Simulation summary

Compound  Space group  Case  Method  Remark  Result  observed
fluorite-type SrCl2  Fm-3m  at 1 GPa  rSCAN  -  calculated bandgap 5.97 eV  SrCl2 (Fm-3m) at ambient pressure: band gap = 7.5 eV
CNNaO  R3m  biaxially strained by -1.2% in the (0001) plane  HSEsol  -  calculated bandgap 5.91 eV  -
O8P2ScY  I-4m2  -  PBEsol  -  formation energy -3.08 eV per atom  -
K8SSe3  Pm-3m  -  PBEsol  -  Hill shear modulus 9.14 GPa; Hill-averaged Young's modulus 23.56 GPa; highest Γ-point phonon frequency of the simulation cell 159.3 cm⁻¹; ΔE_mix vs. Fm-3m K2S and Fm-3m K2Se 2.224 meV per atom; Poisson's ratio (Hill) 0.289; longitudinal acoustic velocity (polycrystalline average) 3.680 km/s  -
BeZnS2  P-4m2  -0.5% uniaxial strain along [100]  PBEsol  -  volume per atom 16.5 Å^3/atom  -
CSi3  R3m  -  r²SCAN  -  calculated bandgap 0.00 eV  -
NiRuAl2  P4/mmm  -  PET-OMat-S (machine-learned potential)  -  incompressibility 170 GPa  -
AgNO3  R-3c  in the NaNO3 lattice  LDA  doubtful  electron effective mass m* 2.92 mₑ  -
AgCuS  Cmcm  -  PBEsol  -  formation energy -0.11 eV per atom  -
rock salt HNa  -  -  PBEsol  -  harmonic average of the effective mass of holes over crystal directions 1.409 mₑ; Hill shear modulus 20.41 GPa; Hill-averaged Young's modulus 47.75 GPa; elastic constant C11 47.54 GPa; elastic constant C12 12.41 GPa; elastic constant C44 22.56 GPa  -
c-BP  -  strained +3.38% in shear between [110] and [001]  GFN1-xTB (tight binding)  doubtful  electron effective mass m* 0.52 mₑ  unstrained BP (zincblende, F-43m): electron mass = 0.67 m_e (300 K)
AlCu3  P-6m2  on the lattice of NiCu3  r²SCAN  -  electronic DOS in a window of about ±0.2 eV centered on the Fermi energy 0.249 states/eV per atom; average band velocity magnitude at E_F 8.140 10⁵ m/s; intraband plasma frequency ω_p (isotropic average) 7.507 eV; ħω_p,ab 7.208 eV; unscreened plasma frequency along c 8.071 eV; orientation-averaged ρλ product 9.119 10⁻¹⁶ Ω m²  -